Simulation summary

TlInS (#63), -1.6% (001) biaxial strain by PET-OMAD-S (machine-learned potential) (remark: without LO-TO splitting) -> highest zone-center phonon frequency 220 cm⁻¹